[r2SCAN meta-GGA] amorphous indium gallium oxide with an atomic In:Ga ratio of 1:5, Ga atom (neighbours O at 1.87, 1.88, 1.89 and 2.05 Å; H at 1.74 Å; nearest metal In at 3.02 Å; 1.74 Å from the defect) at an O vacancy holding two H (charge 0; as two H on metals; the missing O was bonded to 1 In and 2 Ga; nearest metals Ga at 2.0 Å, In at 2.0 Å, Ga at 2.4 Å, Ga at 3.0 Å and Ga at 3.2 Å) (remark: not checked against measurements; a learned potential made the glass; with the core hole its sign may differ): Ga 1s BE shift (initial state only) vs. mean Ga BE of the defect-free film = 0.01 eV, initial-state contribution to the Ga 1s binding energy shift, referenced to the same atom with no defect present = 0.24 eV